DFT results

| Crystal | Symmetry | Case | Functional | Remark | Result |
|---|---|---|---|---|---|
| Pt3Bi2 | No. 164 | - | GGA-PBEsol | - | density of states N(E) averaged over approximately E_F ± 0.2 eV 0.563 states/eV per atom |
| WN | No. 186 | - | GGA-PBEsol | - | density of states N(E) averaged over approximately E_F ± 0.2 eV 0.680 states/eV per atom; mean carrier speed at the Fermi energy 3.584 10⁵ m/s; energy per atom referenced to the NiAs-type structure 186.1 meV/atom |
| CoNi2Si6 | I4/mmm | -1% uniaxial strain along [100] | r²SCAN | - | density of states N(E) averaged over approximately E_F ± 0.2 eV 0.140 states/eV per atom |
| AuGaPAs | No. 25 | - | GGA-PBEsol | - | density of states N(E) averaged over approximately E_F ± 0.2 eV 0.352 states/eV per atom; mean carrier speed at the Fermi energy 6.915 10⁵ m/s; isotropic shear modulus μ (Hill approximation) 21.93 GPa; E_VRH 60.39 GPa; isotropic Poisson ratio (VRH) 0.377; aggregate compressional wave velocity V_P 3.934 km/s |
| WTiO4 | No. 65 | - | GGA-PBE | - | density of states N(E) averaged over approximately E_F ± 0.2 eV 0.626 states/eV per atom |
| B2 AgCd | - | - | r²SCAN | - | density of states N(E) averaged over approximately E_F ± 0.2 eV 0.245 states/eV per atom; mean carrier speed at the Fermi energy 15.10 10⁵ m/s; isotropic shear modulus μ (Hill approximation) 20.55 GPa; E_VRH 57.20 GPa; elastic stiffness c11 93.00 GPa; elastic stiffness c12 85.93 GPa |
| Pb2TiCrO6 | No. 123 | - | r²SCAN | - | density of states N(E) averaged over approximately E_F ± 0.2 eV 0.287 states/eV per atom; spin polarization ratio near the Fermi energy 99.91 %; maximum site-projected spin moment 2.009 Bohr magnetons |
| fluorite-type AuGa2 | - | - | DFT-LDA | - | density of states N(E) averaged over approximately E_F ± 0.2 eV 0.301 states/eV per atom; mean carrier speed at the Fermi energy 11.54 10⁵ m/s |
| ordered Pt2Si0.5Ge0.5 | No. 187 | - | GGA-PBEsol | - | density of states N(E) averaged over approximately E_F ± 0.2 eV 0.446 states/eV per atom |
| MgCu2-type ZrV2 | - | - | optB86b-vdW | - | density of states N(E) averaged over approximately E_F ± 0.2 eV 1.843 states/eV per atom |
| Ti2NbHfSi4 | Pmm2 | on the lattice of Ti2NbVSi4 | TPSS | - | density of states N(E) averaged over approximately E_F ± 0.2 eV 0.499 states/eV per atom |
| IrAl3 | No. 166 | uniaxial strain ∥ [1-100]: -0.8% | GGA-PBEsol | - | density of states N(E) averaged over approximately E_F ± 0.2 eV 0.391 states/eV per atom; energy relative to the unstrained structure 0.580 meV/atom; uniaxial stress (tension positive) -1.503 GPa |
| CoPtNi6 | P4/mmm | - | GGA-PBEsol | - | density of states N(E) averaged over approximately E_F ± 0.2 eV 1.462 states/eV per atom; spin polarization ratio near the Fermi energy -70.43 %; maximum site-projected spin moment 1.785 Bohr magnetons |
| tetragonal rutile VO2 | - | under uniaxial strain of -3.6% in the [001] direction, other dimensions fixed | GGA-PBEsol | - | density of states N(E) averaged over approximately E_F ± 0.2 eV 0.550 states/eV per atom; spin polarization ratio near the Fermi energy 60.86 %; maximum site-projected spin moment 0.800 Bohr magnetons; energy relative to the unstrained structure 18.12 meV/atom; uniaxial stress (tension positive) -16.16 GPa |
| NiBi2S2Te2 | - | freestanding sheet | LDA (VWN) | - | density of states N(E) averaged over approximately E_F ± 0.2 eV 0.688 states/eV per atom; spin polarization ratio near the Fermi energy -10.26 %; maximum site-projected spin moment 0.752 Bohr magnetons |
| AuAlO2 | No. 156 | - | PBE+D3(BJ) | doubtful | density of states N(E) averaged over approximately E_F ± 0.2 eV 0.495 states/eV per atom |